crystal  symmetry  functional  formation energy [eV/atom]
MnSb4SeS6  C2/m, monoclinic  r2SCAN+rVV10  -0.42
Sr3Pt7Ga2  R-3m, rhombohedral  DFT-r2SCAN  -0.94
MgInAlF6  P312, trigonal  DFT-r2SCAN  -3.37
Rb3VS4  Pnma  r2SCAN+rVV10  -1.41
K4ScPu3O12  Im-3m, cubic  DFT-r2SCAN  -2.73
Hf3GeP2  Immm, orthorhombic  DFT-r2SCAN  -1.15
NaBaTaS4  P2_1/c, monoclinic  r2SCAN+rVV10  -1.65
LaBi3Se6  P2_1/m, monoclinic  r2SCAN+rVV10  -0.92